First-principles data

formula & case & functional & remark & result \\
\hline
gaseous RuCl(CO)3 & name: tricarbonylchlororuthenium & G0W0@ωB97X-D3(BJ)//ωB97X-D3(BJ) & not checked against measurements & ionization energy of occupied level 7, counted from the highest, degenerate levels grouped 11.0 eV; ionization energy of occupied level 8, counted from the highest, degenerate levels grouped 11.2 eV; ionization energy of occupied level 9, counted from the highest, degenerate levels grouped 11.3 eV; ionization energy of occupied level 10, counted from the highest, degenerate levels grouped 11.4 eV; ionization energy of occupied level 11, counted from the highest, degenerate levels grouped 11.5 eV; ionization energy of occupied level 12, counted from the highest, degenerate levels grouped 15.2 eV \\
gaseous Ni(CO)3(NH3) & name: amminetricarbonylnickel & G0W0@ωB97X-D3(BJ)//ωB97X-D3(BJ) & not checked against measurements & ionization energy of occupied level 7, counted from the highest, degenerate levels grouped 17.8 eV; ionization energy of occupied level 8, counted from the highest, degenerate levels grouped 18.5 eV; ionization energy of occupied level 9, counted from the highest, degenerate levels grouped 18.7 eV; ionization energy of occupied level 10, counted from the highest, degenerate levels grouped 28.9 eV; ionization energy of occupied level 11, counted from the highest, degenerate levels grouped 34.4 eV \\
gaseous YCp2(SH) & name: bis(cyclopentadienyl)(sulfanyl)yttrium & G0W0@ωB97X-D3(BJ)//ωB97X-D3(BJ) & not checked against measurements & ionization energy of occupied level 7, counted from the highest, degenerate levels grouped 12.9 eV; ionization energy of occupied level 8, counted from the highest, degenerate levels grouped 13.2 eV; ionization energy of occupied level 9, counted from the highest, degenerate levels grouped 13.6 eV; ionization energy of occupied level 10, counted from the highest, degenerate levels grouped 13.9 eV; ionization energy of occupied level 11, counted from the highest, degenerate levels grouped 17.6 eV; ionization energy of occupied level 12, counted from the highest, degenerate levels grouped 18.1 eV \\
gaseous Hf(NMe2)3(OMe) & name: tris(dimethylamido)(methoxo)hafnium & G0W0@ωB97X-D3(BJ)//ωB97X-D3(BJ) & not checked against measurements & ionization energy of occupied level 7, counted from the highest, degenerate levels grouped 15.0 eV; ionization energy of occupied level 8, counted from the highest, degenerate levels grouped 15.1 eV; ionization energy of occupied level 9, counted from the highest, degenerate levels grouped 15.3 eV; ionization energy of occupied level 10, counted from the highest, degenerate levels grouped 15.8 eV; ionization energy of occupied level 11, counted from the highest, degenerate levels grouped 19.6 eV; ionization energy of occupied level 12, counted from the highest, degenerate levels grouped 21.6 eV \\